DFT results

Pd₃Ni₂Ti (#65) | r²SCAN | Curie point 107 K | T_ord (mean field) 144 K | Curie–Weiss temperature 144 K | energy width of the spin-wave spectrum 332 meV | Dsw 465 meV Å² | exchange stiffness constant 2.3 pJ/m
VCrMgO₄ (#74) | r²SCAN | Curie point 133 K | T_ord (mean field) 252 K | Dsw 214 meV Å² | exchange stiffness constant 1.2 pJ/m
skutterudite Fe₄LaAs₁₂ | r²SCAN | Curie point 46 K | T_ord (mean field) 51 K | Curie–Weiss temperature 51 K; vs experiment: Curie temperature = 3.8 K (filled skutterudite)
CrMo₅ (#65) | r²SCAN | Curie point 488 K | T_ord (mean field) 538 K | Curie–Weiss temperature 538 K | energy width of the spin-wave spectrum 379 meV
La₃CaN₄ (#221) | r²SCAN | Curie point 100 K | energy width of the spin-wave spectrum 729 meV | Dsw 1440 meV Å² | exchange stiffness constant 3.8 pJ/m
Sc5Ga2Sb (I4/mcm) | r²SCAN | Curie point 193 K | T_ord (mean field) 215 K | Curie–Weiss temperature 215 K | energy width of the spin-wave spectrum 66 meV
CrSbSe (P213) | r²SCAN | Curie point 231 K | T_ord (mean field) 306 K | Curie–Weiss temperature 306 K | energy width of the spin-wave spectrum 75 meV | Dsw 151 meV Å² | exchange stiffness constant 2.8 pJ/m
ordered TiBr₀.₅Cl₁.₅ (#31) | r2SCAN+U+rVV10 | Curie point 30 K | T_ord (mean field) 73 K | energy width of the spin-wave spectrum 29 meV
OsLu₂Ba₃O₉ (#164) | r²SCAN | Curie point 83 K | T_ord (mean field) 155 K | Curie–Weiss temperature 155 K
Rh₆NiCr₂ (#12) | r²SCAN | Curie point 378 K | T_ord (mean field) 427 K | Curie–Weiss temperature 427 K | energy width of the spin-wave spectrum 143 meV
Tl₂PdEu (#63) | r2SCAN+U | Curie point 17 K | T_ord (mean field) 23 K | Curie–Weiss temperature 23 K | energy width of the spin-wave spectrum 3.6 meV
InFe₃Sr₄O₁₂ (#229) | r²SCAN | Curie point 435 K | T_ord (mean field) 739 K | Curie–Weiss temperature 739 K
IrAgCsCl₆ (#149) | r²SCAN | Curie point 66 K | T_ord (mean field) 120 K | Curie–Weiss temperature 120 K | Dsw 215 meV Å² | exchange stiffness constant 0.31 pJ/m
Sc12AgAl3 (P4/mmm) | r²SCAN | Curie point 195 K
PdCr₂C (#160) | r²SCAN | Curie point 571 K
cubic perovskite SrFeO3 (Pm-3m) | r²SCAN | Curie point 429 K | T_ord (mean field) 816 K | Curie–Weiss temperature 816 K
ZnIrRhCa₂ (#44) | r²SCAN | Curie point 95 K
VBa₂Se₄ (#11) | r²SCAN | Curie point 14 K | T_ord (mean field) 21 K | Curie–Weiss temperature 21 K | energy width of the spin-wave spectrum 24 meV | Dsw 57 meV Å² | exchange stiffness constant 0.11 pJ/m
NbEu₂Li₃N₄ (#15) | r2SCAN+U | Curie point 26 K | T_ord (mean field) 37 K | Curie–Weiss temperature 37 K | energy width of the spin-wave spectrum 5.3 meV | Dsw 7.8 meV Å² | exchange stiffness constant 0.32 pJ/m